Computed values

compound  symmetry  method  net magnetic moment [μB per atom]
CrSnO4  Cmmm, no. 65  r²SCAN  0.3
L12 Fe3Ga  Pm-3m  r²SCAN  1.8